Computed values

monoclinic RhIrCl6 (space group No. 5) by r²SCAN+rVV10 shifted to the HSE06 gap → index of refraction at 589 nm for light polarized perpendicular to the ab-plane 2.22, refractive index n_b at 589 nm 2.49, n (E ∥ a, λ = 589 nm) 2.49
Tl4GeSiS6 (space group P1) by r²SCAN+rVV10 shifted to the HSE06 gap → n(589 nm) at 32° from the b axis 2.72, refractive index for 589 nm light polarised at an angle of 49° to the a-axis 2.77, refractive index (589 nm, 26° from c) 2.96
orthorhombic KTl (space group No. 64) by r²SCAN shifted to the HSE06 gap with spin–orbit coupling → n (E ∥ a, λ = 589 nm) 2.11, refractive index n_b at 589 nm 2.24, refractive index n_c at 589 nm 2.65
Pa2PoO7 (space group R-3m) by r²SCAN shifted to the HSE06 gap → n_⊥c (λ = 589 nm) 2.42, refractive index n_c at 589 nm 2.48
Ba3(BO3)P (space group P63/mmc) by r²SCAN shifted to the HSE06 gap → n_⊥c (λ = 589 nm) 2.37, refractive index n_c at 589 nm 2.35
tetragonal KNaLaNbO5 (space group No. 129) by r²SCAN shifted to the HSE06 gap → n_⊥c (λ = 589 nm) 1.91, refractive index n_c at 589 nm 1.90
rhombohedral KYSe2 (space group No. 166) by r²SCAN+rVV10 shifted to the HSE06 gap → n_⊥c (λ = 589 nm) 2.43, refractive index n_c at 589 nm 2.28
monoclinic BiPCl (space group No. 12) by r²SCAN shifted to the HSE06 gap with spin–orbit coupling → refractive index approximately perpendicular to (001) at a wavelength of 589 nm 3.37, refractive index n_b at 589 nm 4.25, refractive index for 589 nm light polarised at an angle of 5° to the a-axis 4.46
monoclinic C12H10MnN2O6 (space group No. 15) by r²SCAN+rVV10 shifted to the HSE06 gap → refractive index for 589 nm light polarised at an angle of 29° to the a-axis 1.61, refractive index (589 nm, 37° from c) 2.00, refractive index n_b at 589 nm 2.02
monoclinic C15H9F3O2 (space group No. 4) by r²SCAN+rVV10 shifted to the HSE06 gap → refractive index for 589 nm light polarised at an angle of 10° to the a-axis 1.62, refractive index n_b at 589 nm 1.92, refractive index (589 nm, 14° from c) 1.93
orthorhombic rubidium metatitanate (space group No. 64) by r²SCAN shifted to the HSE06 gap → n (E ∥ a, λ = 589 nm) 1.69, refractive index n_b at 589 nm 1.78, refractive index n_c at 589 nm 1.75
C11H11F3O4 (space group C2) by r²SCAN+rVV10 shifted to the HSE06 gap → refractive index (589 nm, 28° from c) 1.66, refractive index n_b at 589 nm 1.67, refractive index for 589 nm light polarised at an angle of 20° to the a-axis 1.74